{"formula": "TaV2Au2C2", "sg": "P63/mmc", "xc": "DFT (r2SCAN)", "maximum local moment m_max [μB]": 0.58, "spontaneous magnetization [T]": 0.00, "absolute DOS spin polarization at EF [%]": 0.00, "min(E_non-FM) − EFM [meV per magnetic atom]": -6.7}
{"formula": "Zn15Sn8GeO32", "sg": "C2/m", "xc": "r2SCANh", "volume per atom [Å3/atom]": 12}
{"formula": "CrMnB8", "sg": "P2_12_12", "case": "dilute Cu dopant", "xc": "DFT (r2SCAN)", "enthalpy of dissolution per Cu atom [eV]": 2.54, "Cu dissolution enthalpy under solute-saturated conditions [eV]": 2.54, "ΔV_rel(Cu) [Å³]": 7.4, "solution enthalpy difference (at saturation minus from the element) [eV]": 0.00}
{"formula": "Mg2Cd2TeSe3", "sg": "C2", "xc": "an optimally tuned hybrid with spin-orbit coupling", "calculated VBM–CBM gap [eV]": 3.0}